DFT results

According to r²SCAN, monoclinic Zn3SiO5 (No. 4) has a theoretical density of 4.58 g/cc, an energy above the convex hull of competing phases of 25 meV per atom and an atomisation energy per atom of 4.69 eV atom⁻¹.
According to r²SCAN, the (11-20) surface plane of hexagonal ReB (No. 187) has a γ_surf of 3.70 J m-2.